| crystal | theory | transition-state Rh–H bond length for the bond being broken [Å] | magnitude of the TS imaginary frequency with the slab atoms held fixed [cm-1] | Q$_{ads}$^TS (Bader, net) [e] | ΔZPE‡ (forward) [eV] |
|---|---|---|---|---|---|
| bond scission of adsorbed RhH(PF$_{3}$)$_{3}$ that gives Rh(PF$_{3}$)$_{3}$* and H* on rhodium (111) | rev-vdW-DF2 | 2.13 | 221 | -0.19 | -0.02 |